Computed values

CdZnO$_2$ [Pna2$_1$, orthorhombic], missing oxygen atom, Wyckoff position 4a (0.06, 0.61, 0.36) by r2SCAN with HSE06 band edges (remark: further charges may be stable) => (+2/0) defect level above the top of the valence band 1.22 eV, (+2/0) defect level below the bottom of the conduction band 0.38 eV
In$_4$Se$_3$ [Pnnm, orthorhombic], phosphorus-on-selenium substitution, Wyckoff site 4g, x = 0.35, y = 0.1, z = 0 by HSE06 hybrid DFT => (0/-1) defect level above the top of the valence band 0.00 eV, (0/-1) defect level below the bottom of the conduction band 0.60 eV
KCuS [Pnma, orthorhombic], fluorine-on-sulfur substitution by r2SCAN+rVV10 with HSE06 band edges => (+1/0) defect level above the top of the valence band 1.56 eV, (+1/0) defect level below the bottom of the conduction band 1.38 eV, (0/-1) defect level above the top of the valence band 1.81 eV, (0/-1) defect level below the bottom of the conduction band 1.13 eV
LaSe$_2$ [P2$_1$/c, monoclinic], missing lanthanum atom by r2SCAN+rVV10 with HSE06 band edges (remark: further charges may be stable) => (0/-1) defect level above the top of the valence band 0.01 eV, (0/-1) defect level below the bottom of the conduction band 0.67 eV, (-1/-2) defect level above the top of the valence band 0.03 eV, (-1/-2) defect level below the bottom of the conduction band 0.65 eV, (-2/-3) defect level above the top of the valence band 0.06 eV, (-2/-3) defect level below the bottom of the conduction band 0.62 eV
BaZn2(PO4)2 [P21/c], interstitial Ba by HSE06 hybrid DFT (remark: further charges may be stable) => (+2/+1) defect level above the top of the valence band 4.97 eV, (+2/+1) defect level below the bottom of the conduction band 1.14 eV
LiPrO$_2$ [P2$_1$/c, monoclinic], oxygen self-interstitial by r2SCAN with HSE06 band edges (remark: further charges may be stable; 4f levels left out) => (0/-2) defect level above the top of the valence band 2.45 eV, (0/-2) defect level below the bottom of the conduction band 2.51 eV
monoclinic HfO2 [P21/c], Mg on Hf's site next to W on Hf's site by r2SCAN meta-GGA (remark: the host may rearrange around Mg_Hf–W_Hf(+2)) => (+2/0) defect level above the top of the valence band 0.05 eV
ThNF [R$\bar{3}$m, rhombohedral], fluorine self-interstitial by r2SCAN with HSE06 band edges => (0/-1) defect level above the top of the valence band 0.04 eV
tetragonal GeO$_2$, gallium-on-germanium substitution by PBE0 => (0/-1) defect level above the top of the valence band 0.62 eV
half-Heusler ScNiBi, carbon-on-bismuth substitution by HSE06 hybrid DFT => (0/-1) defect level above the top of the valence band 0.01 eV, (0/-1) defect level below the bottom of the conduction band 0.25 eV
heidornite (Na$_2$Ca$_3$B$_5$O$_8$(SO$_4$)$_2$(OH)$_2$Cl), selenium-on-chlorine substitution by HSE06 hybrid DFT => (+3/+2) defect level above the top of the valence band 1.23 eV, (+3/+2) defect level below the bottom of the conduction band 6.28 eV, (0/-1) defect level above the top of the valence band 3.27 eV, (0/-1) defect level below the bottom of the conduction band 4.24 eV
Ga$_4$Se$_3$S [P6$_3$mc, hexagonal], missing selenium atom, Wyckoff position 2a (0, 0, 0.36) by r2SCAN+rVV10 with HSE06 band edges => (0/-1) defect level above the top of the valence band 1.25 eV, (0/-1) defect level below the bottom of the conduction band 0.73 eV, (-1/-2) defect level above the top of the valence band 1.47 eV, (-1/-2) defect level below the bottom of the conduction band 0.51 eV
Bi2SiO5 [Cmc21], interstitial O by HSE06 hybrid DFT => (+3/+2) defect level above the top of the valence band 0.51 eV, (+3/+2) defect level below the bottom of the conduction band 3.51 eV
Sr$_2$InTaO$_6$ [P2$_1$/c, monoclinic], missing oxygen atom, 4e Wyckoff site, (x, y, z) = (0.33, 0.23, 0.04) by r2SCAN with HSE06 band edges (remark: further charges may be stable) => (+2/+1) defect level above the top of the valence band 3.15 eV, (+2/+1) defect level below the bottom of the conduction band 2.70 eV, (+1/0) defect level above the top of the valence band 3.23 eV, (+1/0) defect level below the bottom of the conduction band 2.62 eV
CaF$_2$ [Pnma, orthorhombic], missing fluorine atom, multiplicity 4, Wyckoff letter c, fractional position 0.48, 0.25, 0.84 by HSE06 hybrid DFT => (+1/0) defect level above the top of the valence band 7.52 eV, (+1/0) defect level below the bottom of the conduction band 2.50 eV, (0/-1) defect level above the top of the valence band 8.47 eV, (0/-1) defect level below the bottom of the conduction band 1.55 eV
Ba$_3$NF$_3$ [P2$_1$/m, monoclinic], barium self-interstitial by DD-RSH-CAM (remark: further charges may be stable) => (+2/+1) defect level above the top of the valence band 2.60 eV, (+2/+1) defect level below the bottom of the conduction band 0.87 eV, (+1/0) defect level above the top of the valence band 2.85 eV, (+1/0) defect level below the bottom of the conduction band 0.62 eV
Ba$_2$TiO$_4$ [P2$_1$/c, monoclinic], missing oxygen atom, 4e Wyckoff site, (x, y, z) = (0.33, 0.24, 0.81) by r2SCAN with HSE06 band edges (remark: further charges may be stable) => (+2/+1) defect level above the top of the valence band 3.44 eV, (+2/+1) defect level below the bottom of the conduction band 2.30 eV, (+1/0) defect level above the top of the valence band 3.92 eV, (+1/0) defect level below the bottom of the conduction band 1.81 eV, (0/-1) defect level above the top of the valence band 5.30 eV, (0/-1) defect level below the bottom of the conduction band 0.44 eV
beta-LiAsSe$_2$, missing arsenic atom by HSE06 hybrid DFT => (+1/-1) defect level above the top of the valence band 0.67 eV, (+1/-1) defect level below the bottom of the conduction band 0.62 eV
MgBeS$_2$ [I$\bar{4}$2d, tetragonal], aluminum-on-beryllium substitution by r2SCAN with HSE06 band edges => (+1/0) defect level above the top of the valence band 4.07 eV, (+1/0) defect level below the bottom of the conduction band 0.11 eV
Ba$_2$NH [R$\bar{3}$m, rhombohedral], holmium-on-barium substitution by HSE06 hybrid DFT (remark: further charges may be stable; 4f levels left out) => (+1/0) defect level above the top of the valence band 1.98 eV, (+1/0) defect level below the bottom of the conduction band 0.00 eV
Sc3GaO6 [R-3], interstitial H by HSE06 hybrid DFT => (+1/-1) defect level above the top of the valence band 4.16 eV, (+1/-1) defect level below the bottom of the conduction band 2.10 eV
ZnPt$_3$O$_6$ [Cmmm, orthorhombic], missing oxygen atom, 8p position with fractional coordinates 0.21, 0.37, 0 by r2SCAN with HSE06 band edges (remark: further charges may be stable) => (0/-1) defect level above the top of the valence band 0.50 eV, (0/-1) defect level below the bottom of the conduction band 0.72 eV
C$_{19}$H$_{20}$O [Cmc2$_1$, orthorhombic], missing oxygen atom by HSE06 hybrid DFT => (+1/0) defect level above the top of the valence band 1.31 eV, (+1/0) defect level below the bottom of the conduction band 3.07 eV, (0/-1) defect level above the top of the valence band 4.00 eV, (0/-1) defect level below the bottom of the conduction band 0.38 eV
K$_6$Si$_2$O$_7$ [P2$_1$/c, monoclinic], missing silicon atom by r2SCAN with HSE06 band edges => (-1/-2) defect level above the top of the valence band 3.39 eV, (-1/-2) defect level below the bottom of the conduction band 1.86 eV, (-2/-3) defect level above the top of the valence band 4.31 eV, (-2/-3) defect level below the bottom of the conduction band 0.95 eV, (-3/-4) defect level above the top of the valence band 4.81 eV, (-3/-4) defect level below the bottom of the conduction band 0.45 eV
NdOCl [P4/nmm], F on O's site by r2SCAN with HSE06 band edges (remark: 4f levels left out) => (+1/0) defect level above the top of the valence band 5.62 eV, (+1/0) defect level below the bottom of the conduction band 0.45 eV
DyPSSe₃ [P1̄, #2], F incorporated on the S sublattice (F_S) by r2SCAN+rVV10 with HSE06 band edges (remark: 4f levels left out) => (0/-1) defect level above the top of the valence band 1.13 eV, (0/-1) defect level below the bottom of the conduction band 1.00 eV
Li$_3$BS$_3$ [Pnma, orthorhombic], phosphorus-on-sulfur substitution, multiplicity 4, Wyckoff letter c, fractional position 0.3, 0.25, 0.16 by HSE06 hybrid DFT => (+2/+1) defect level above the top of the valence band 0.45 eV, (+2/+1) defect level below the bottom of the conduction band 3.68 eV, (+1/0) defect level above the top of the valence band 1.41 eV, (+1/0) defect level below the bottom of the conduction band 2.73 eV, (0/-1) defect level above the top of the valence band 2.09 eV, (0/-1) defect level below the bottom of the conduction band 2.05 eV
AgSO$_3$F [P2$_1$, monoclinic], cadmium-on-silver substitution, Wyckoff position 2a (0.21, 0.53, 0.22) by DD-RSH-CAM => (+1/-1) defect level above the top of the valence band 5.68 eV, (+1/-1) defect level below the bottom of the conduction band 1.69 eV
Ag$_2$CdGeTe$_2$Se$_2$ [C2, monoclinic], fluorine-on-tellurium substitution by r2SCAN+rVV10 with HSE06 band edges => (+1/-1) defect level above the top of the valence band 0.64 eV, (+1/-1) defect level below the bottom of the conduction band 0.16 eV
Ba$_2$AgSi$_3$ [Fddd, orthorhombic], gallium-on-silicon substitution, 32h site at (0.11, 0.3, 0.88) by r2SCAN with HSE06 band edges => (0/-1) defect level above the top of the valence band 0.06 eV, (0/-1) defect level below the bottom of the conduction band 0.11 eV
Nb$_2$O$_2$(SO$_4$)$_3$ [Pna2$_1$, orthorhombic], carbon-on-oxygen substitution, Wyckoff position 4a (0.21, 0.47, 0.04) by HSE06 hybrid DFT => (-1/-2) defect level above the top of the valence band 4.64 eV, (-1/-2) defect level below the bottom of the conduction band 0.11 eV
spinel ZnGa$_2$O$_4$ [Fd$\bar{3}$m, cubic], zinc antisite on the gallium site by HSE06 hybrid DFT (remark: further charges may be stable) => (0/-1) defect level above the top of the valence band 1.00 eV, (0/-1) defect level below the bottom of the conduction band 3.40 eV